## Nb2Se5 (P2/m, no. 10)
SevenNet-0 (machine-learned potential) results
E_form: -0.5 eV/atom

## purple plague (AuAl2) (Fm-3m), on the lattice of AuGa2
PBEsol results
elastic modulus C44: 50.17 GPa
Drude plasma energy ħω_p averaged over directions: 7.528 eV
directionally averaged resistivity–mean free path product: 10.43 10⁻¹⁶ Ω m²
Hill-averaged Poisson ratio: 0.313
speed of sound (longitudinal, polycrystalline): 4.444 km/s
aggregate shear-wave velocity VS: 2.319 km/s

## LiKHI (P4mm, no. 99)
PBE results
remark: doubtful
electron band mass: 0.58 m_e

## MoTa4C5 (R-3m, no. 166)
PET-MAD-S 1.6 (machine-learned potential) results
volume per atom: 11 Å³/atom

## Zr2Hf2C3N (R-3m, no. 166), ε_biax = +1.6% in the (10-10) plane
WC results
electronic density of states near the Fermi level (within about 0.2 eV): 0.176 states/eV per atom

## BiInCu (I4mm, no. 107)
LDA results
volume per atom: 22 Å³/atom

## L10 NiPt (P4/mmm, no. 123)
PBEsol results
volume per atom: 13 Å³/atom

## PbBrI, two-dimensional structure
HSE06@PBE results
calculated bandgap energy: 3.4 eV

## Y2CH2 (I-4m2, no. 119)
PBEsol results
electron band mass: 1.59 m_e

## AuIn4Sb5 (Cm, no. 8)
PET-OMat-S (machine-learned potential) results
polycrystalline shear modulus in the Voigt-Reuss-Hill approximation: 8.25 GPa
E_VRH: 23.12 GPa
Hill-averaged Poisson ratio: 0.401
speed of sound (longitudinal, polycrystalline): 2.894 km/s
aggregate shear-wave velocity VS: 1.174 km/s
elastic Debye temperature θD: 120.9 K

## BiAgAsI (Pmc21, no. 26)
SCAN results
electronic density of states near the Fermi level (within about 0.4 eV): 0.337 states/eV per atom

## SnAg2Cd (Fm-3m, no. 225)
PBE results
remark: without LO-TO splitting
highest Γ-point phonon frequency: 105 cm⁻¹

## CuAuSn8 (C222)
PBEsol results
E_form: -0.1 eV/atom

## Cd (Fm-3m, no. 225)
PBEsol results
electronic density of states near the Fermi level (within about 0.2 eV): 0.355 states/eV per atom
elastic modulus C11: 90.54 GPa
elastic modulus C12: 49.09 GPa
elastic modulus C44: -1.58 GPa

## Pb3Zr2HfO9 (Amm2)
SevenNet-l3i5 (machine-learned potential) results
lowest zone-centre optic mode frequency (negative when imaginary): -64.39 cm⁻¹

## WTiAg2O6 (R3, no. 146)
PBE results
density: 7.502 g/cm^3
average distance from each atom to its closest neighbor: 1.976 Å
lattice constant a: 5.499 Å
length of lattice vector c: 13.78 Å
Ag-site bond length averaged over the 6 nearest neighbours: 2.575 Å